First-principles data

With r²SCAN, we obtain for Mg2Rh3Al (Cmmm) (remark: metallic, and in good metals electrons carry most of the heat) a K/G of 1.80, a longitudinal speed of sound of 5.92 km s⁻¹, a transverse elastic wave velocity vt of 3.35 km s⁻¹, an average speed of sound of 3.72 km s⁻¹, a ΘD of 458 K and a minimum lattice thermal conductivity of 1.2 W/m·K.
With r²SCAN, we obtain for Ti8Sb (I4/mmm) (remark: metallic, and in good metals electrons carry most of the heat) a K/G of 2.55, a longitudinal speed of sound of 5.80 km s⁻¹, a transverse elastic wave velocity vt of 2.94 km s⁻¹, an average speed of sound of 3.30 km s⁻¹, a ΘD of 378 K and a minimum lattice thermal conductivity of 0.96 W/m·K.